First-principles data

orthorhombic Ga5N4As in Imm2 | r2SCAN+SOC (remark: doubtful: it includes the strain energy of another functional's geometry) | formation energy from the elements -0.41 eV atom⁻¹
trigonal Hf3VAl2C2 in P3m1 | r2SCAN | formation energy from the elements -0.69 eV atom⁻¹
monoclinic SrPb5Te6 in C2/m | r2SCAN+SOC | formation energy from the elements -0.67 eV atom⁻¹
rhombohedral ordered Sn0.25Ge0.625Si0.125 in R3m | optB88-vdW | formation energy from the elements 0.10 eV atom⁻¹
trigonal ordered Zn0.25Cd0.75Te in P3m1 | r2SCAN+D3(BJ)-ATM | formation energy from the elements -0.52 eV atom⁻¹
hexagonal PtAu3 in P-6m2 | PBEsol | formation energy from the elements 0.03 eV atom⁻¹
tetragonal Sr2CaBN3 in P4/mmm | vdW-DF3-opt2 | formation energy from the elements -1.16 eV atom⁻¹
cubic TaWNbRu in F-43m | LDA | formation energy from the elements -0.11 eV atom⁻¹
cubic Rb2AgAsF6 in Fm-3m | r2SCAN | formation energy from the elements -2.31 eV atom⁻¹
Y6AsPS4 in C2/m | HSE06 | formation energy from the elements -2.12 eV atom⁻¹
trigonal BaInAs in P3m1 | HSE06 (remark: doubtful: it includes the strain energy of another functional's geometry) | formation energy from the elements -0.84 eV atom⁻¹
SrAg2O2 in I41/amd | PBEsol | formation energy from the elements -1.20 eV atom⁻¹